Simulation summary

Formula, Space group, Case, Functional, Remark, Result
CoNiSi4, Pmmn, -, DFT (PBEsol), -, energy of formation -0.56 eV per atom
tetragonal ordered TaW4.5Mo0.5, "I4/mmm, no. 139", -, MVS, -, density of states within about 0.4 eV of the Fermi level 0.340 states/eV per atom
FeCoPd2P2, P-4m2, -, hybrid DFT (HSE06), -, density of states within about 0.4 eV of the Fermi level 0.331 states/eV per atom
magnesium metagermanate ilmenite, -, "(10-11) surface plane, 12.3 Å film", TASK, -, ionization potential 6.06 eV
orthorhombic Fe6Co3Pt4Ni3, "Cmmm, no. 65", -, DFT (r2SCAN), -, lattice constant a 7.309 Å; lattice constant b 7.368 Å; lattice constant c 7.452 Å
monoclinic Sc2MnS4, "C2/m, no. 12", "Au substitutional on Mn, 1 in 4", DFT (PBEsol), -, substitution energy 1.78 eV
Pb2CdSnTe4, P4mm, "Bi substituting for Te (next to 1 Cd, 1 Pb and 4 Sn), 1 in 16", hybrid DFT (HSE06), -, density of states within about 0.4 eV of the Fermi level 0.162 states/eV per atom
rhombohedral RaRhF6, "R-3m, no. 166", "(11-20) surface plane, 7.6 Å film", DFT (r2SCAN), -, net moment 0.12 μB per atom
orthorhombic Ca3Zn4, "Immm, no. 71", "(010) surface plane, 8.8 Å film", DFT (PBEsol), -, density of states within about 0.2 eV of the Fermi level 0.867 states/eV per atom
SrS3, Aea2, -, DFT (r2SCAN), -, energy of formation -1.23 eV per atom
tetragonal Ba8Au5Ag, "I-4, no. 82", "neutral Ag-on-Au antisite defect (site 1 of 2), 28-atom cell", DFT (r2SCAN), -, density of states within about 0.4 eV of the Fermi level 0.795 states/eV per atom
NiAs-type niobium(II) sulfide, -, "(11-20) surface plane, 9.8 Å film", DFT (r2SCAN), -, mean distance to the nearest neighbour 2.456 Å; distance between the film's outermost nuclei 8.694 Å; shortest distance between two atoms 2.345 Å
tetragonal Hf8Si, "I4/mmm, no. 139", "(100) surface plane, 9.3 Å film", PET-OMat-S (machine-learned potential), -, surface energy 1.82 J/m²
monoclinic Pt5Cu, "C2/m, no. 12", -, DFT (r2SCAN), -, energy of formation -0.08 eV per atom
rhombohedral Y2PTe, "R-3m, no. 166", -, DFT (r2SCAN), -, density of states within about 0.2 eV of the Fermi level 0.369 states/eV per atom; mean Fermi velocity 5.953 10⁵ m/s
tetragonal TaRuO4, "I41md, no. 109", -, MACE-MPA-0 (machine-learned potential), -, shear modulus (Hill average) 84.92 GPa; Young's modulus (Hill average) 227.8 GPa; elastic constant C11 467.4 GPa; elastic constant C12 85.56 GPa; elastic constant C13 177.9 GPa; elastic constant C33 338.9 GPa
Nb4AlC3 MAX phase, -, "Si substitutional on C (site 1 of 2), 16.7% Si", DFT (LDA), -, density of states within about 0.4 eV of the Fermi level 0.472 states/eV per atom
monoclinic Ge5Si7, "P2, no. 3", "neutral Ge-site vacancy (site 2 of 3), 48-atom cell, Ge-rich", DFT (PBEsol), doubtful, defect formation energy 3.06 eV
tetragonal HfRhNiZn, "I-4m2, no. 119", "(100) surface plane, 10.1 Å film", DFT (r2SCAN), -, work function 4.30 eV
monoclinic ordered FrBr0.2Cl0.2I0.6, "Cm, no. 8", -, DFT (r2SCAN), -, mean electron mass 0.34 electron masses
Sr2CoAuN, P4/mmm, "Fe substituting for Au, 1 in 6", DFT (r2SCAN), doubtful, lattice constant a 5.401 Å; lattice constant c 3.579 Å; mean distance from the doped site to its 14 nearest neighbours 3.454 Å; change in volume per atom 1.671 %
Zr4NiGa, I422, "(100) surface, 13.3 Å film", hybrid DFT (HSE06), -, density of states within about 0.2 eV of the Fermi level 0.891 states/eV per atom
tetragonal HfTi4N4, "I4/m, no. 87", "(001) surface plane, 4.2 Å film", DFT (r2SCAN), -, surface energy 1.62 J/m²
orthorhombic MgAu6Zn5, "Immm, no. 71", -, SevenNet-l3i5 (machine-learned potential), doubtful: it relaxed to a cell whose proportions differ from the given one's by over 8%, energy of formation -0.29 eV per atom
tetragonal MoRu4Al3, "I4/mmm, no. 139", "(100) surface plane, 10.6 Å film", DFT (r2SCAN), -, density of states within about 0.2 eV of the Fermi level 0.605 states/eV per atom
spinel magnesium gallium oxide, "Fd-3m, no. 227", -, SevenNet-l3i5 (machine-learned potential), -, longitudinal speed of sound in a polycrystal 7.135 km/s; transverse speed of sound in a polycrystal 3.750 km/s; elastic Debye temperature 565.0 K
Ta3PbS6, P63/mcm, -, r2SCAN+SOC, -, density of states within about 0.4 eV of the Fermi level 0.297 states/eV per atom
TiRhZn, P-3m1, "(11-20) surface, 8.7 Å film", DFT (PBEsol), -, density of states within about 0.2 eV of the Fermi level 0.675 states/eV per atom
tetragonal La2Au4Ga3Sb, "P-4m2, no. 115", -, DFT (r2SCAN), -, density of states within about 0.4 eV of the Fermi level 0.456 states/eV per atom
monoclinic Pt2Ni5Ga2, "C2/m, no. 12", -, BLYP, -, density of states within about 0.2 eV of the Fermi level 1.087 states/eV per atom
tetragonal Pd3CuGa2, "P4/mmm, no. 123", -, r2SCAN+SOC, doubtful: it includes the strain energy of another functional's geometry, energy of formation -0.48 eV per atom
rhombohedral Mg4Pd3Au, "R-3m, no. 166", "(11-20) surface plane, 9.0 Å film", DFT (r2SCAN), -, mean distance to the nearest neighbour 2.691 Å; distance between the film's outermost nuclei 7.002 Å; shortest distance between two atoms 2.628 Å